First-principles data

Calculations on Sc5Te4Se4 in P1 with r2SCAN+rVV10 yield a modulus of rigidity (G) of 20 GPa and a Young's modulus of 52 GPa.